DFT results

| Formula | Case | Method | Remark | Transition-state energy relative to that on the clean surface, both referenced to the gas phase [eV] |
|---|---|---|---|---|
| reaction Ru(CH3)Cp(CO)2* + O* → Ru(CH2)Cp(CO)2* + OH* on Ru(0001) precovered with 10.1 O per nm² | 1.59 nm² cell | optB88-vdW//rev-vdW-DF2 | the same calculation in rev-vdW-DF2 missed its lab check on clean surfaces' barriers; the barrier may be too high, as the path starts above the reactants' lowest state; the clean surface's cell may differ in width; it binds differently on the clean surface | 2.51 |
| cleavage of SiHCl3* into SiCl3* and H* on the (111) face of Ni/Si-terminated NiSi predosed with 1.9 Me-amd per square nanometre | 1.54 nm² cell, Me-amd: N,N'-dimethylacetamidinate | optB88-vdW//rev-vdW-DF2 | the same calculation in rev-vdW-DF2 missed its lab check on clean surfaces' barriers; the layer rearranges into a higher form than its reference, and a lower one may exist; the search may have missed a lower arrangement of the layer; the clean surface's cell may differ in width | -0.05 |